Calculated properties

gas-phase reaction BMe(NH2)2 → B(NH2)2 + Me
functional: a collision-limit estimate on r²SCAN-D4//PBE0-D3(BJ)
remark: not checked against measurements
log10 of an upper bound on the high-pressure rate constant in s⁻¹ at 200 °C: -26.0
log10 of an upper bound on the high-pressure rate constant in s⁻¹ at 300 °C: -18.2
log10 of an upper bound on the high-pressure rate constant in s⁻¹ at 400 °C: -12.8

gas-phase dissociative electron attachment e⁻ + GeH3(OiPr) → GeH3 + OiPr⁻
functional: r²SCAN-D4//ωB97X-D3(BJ)
remark: not checked against measurements
Eth (thermochemical, 0 K): 1.82 eV